{"compound": "m-zirconia", "system": "oxygen vacancy, charge state +1, total spin 1/2, O site with CN = 3 (avg. O–Zr 2.09 Å), point group ≈ C1", "method": "r2SCAN on HSE06 geometries", "total spin population on the O atoms [electrons]": 0.32, "total spin population on the Zr atoms [electrons]": 0.68}